Simulation summary

V₂Pt₃Zn (P4/mmm), biaxial ε∥ = -0.8%, (110) plane | DFT-r2SCAN | volume per atom: 14.0 Å³ per atom